Computed values

Ba2TaN3(001) surface (C2/c, monoclinic), film thickness 6.6 Å; DFT-HSE06; surface formation energy 0.69 J/m²
Zr4Ag3 (I4/mmm), (100) surface, 6.7 Å film; r²SCAN+SOC (remark: doubtful: it includes the strain energy of another functional's geometry); surface formation energy 1.74 J/m²
Sr2Pd2Ga(100) surface (C2/c, monoclinic), film thickness 9.8 Å; r²SCAN+SOC (remark: doubtful: it includes the strain energy of another functional's geometry); surface formation energy 0.71 J/m²
Y6GaSn2(10-10) surface (P-62m, hexagonal), film thickness 7.1 Å; DFT-r2SCAN; surface formation energy 1.08 J/m²